{"formula": "La2AlO3N", "sg": "I4mm", "xc": "r2SCAN, static, by perturbation theory", "static Kurtz–Perry effective NLO coefficient dKP [pm/V]": 2.89, "largest zero-frequency second-harmonic coefficient d for co-polarized fields [pm/V]": 4.71}
{"formula": "LiBH4", "sg": "No. 216", "xc": "r2SCAN, static, by perturbation theory", "static Kurtz–Perry effective NLO coefficient dKP [pm/V]": 0.01, "largest zero-frequency second-harmonic coefficient d for co-polarized fields [pm/V]": 0.01}